1. amorphous-phase InGaZnO₄, In atom (bonded to 5 O; 2.33 Å from the defect) at an O vacancy holding one H (charge +1; as H on metal; the missing O was bonded to 3 In; nearest metals In at 2.0 Å, In at 2.1 Å, In at 2.3 Å, Zn at 3.1 Å and In at 3.1 Å): LAK on r²SCAN geometries (remark: such values missed their lab check, which had only other elements; a learned potential made the glass) quadrupole coupling C_Q of ¹¹⁵In 308 MHz